Mo₃Al₂GaSb₃ in Fmm2 by MACE-MPA-0 (machine-learned potential) → polycrystalline shear wave velocity 3.304 km s⁻¹, Debye temperature from elastic constants 422.9 K
SrCa3SiGeO8 in C2 by rigid-ion Morse (force field) → polycrystalline shear wave velocity 3.131 km s⁻¹, Debye temperature from elastic constants 429.4 K
GaAl2N2P in P21 by DFT (PBEsol) → polycrystalline shear wave velocity 4.559 km s⁻¹, Debye temperature from elastic constants 637.6 K
Y₂Se₃ in C2/m by r2SCAN meta-GGA → polycrystalline shear wave velocity 2.499 km s⁻¹, Debye temperature from elastic constants 268.4 K
TaMn₃Ge₂C₂ in P3m1 by DFT (PBEsol) → polycrystalline shear wave velocity 3.154 km s⁻¹, Debye temperature from elastic constants 464.5 K
K3Lu3SeS5 in P31m by PET-MAD-S 1.6 (machine-learned potential) → polycrystalline shear wave velocity 2.444 km s⁻¹, Debye temperature from elastic constants 274.4 K
Zn₂CdGe₃As₆ in C2 by PET-MAD-S 1.6 (machine-learned potential) → polycrystalline shear wave velocity 2.509 km s⁻¹, Debye temperature from elastic constants 290.2 K
ordered In₀.₂₅Ga₀.₅Al₀.₂₅Sb in Cm by DFT (PBEsol) → polycrystalline shear wave velocity 2.277 km s⁻¹, Debye temperature from elastic constants 242.4 K
Cs₃RbAuBr₃ in Amm2 by DFT (PBEsol) → polycrystalline shear wave velocity 1.147 km s⁻¹, Debye temperature from elastic constants 107.3 K
Sr₂Al₂Si₂P₃N₃ in P1 by DFT (PBEsol) → polycrystalline shear wave velocity 3.827 km s⁻¹, Debye temperature from elastic constants 497.0 K
Mg₂Y₂LuIn in P-3m1 by DFT (PBEsol) → polycrystalline shear wave velocity 2.351 km s⁻¹, Debye temperature from elastic constants 264.5 K
SrAu2SiS3Se in P1 by DFT (PBEsol) → polycrystalline shear wave velocity 1.241 km s⁻¹, Debye temperature from elastic constants 145.4 K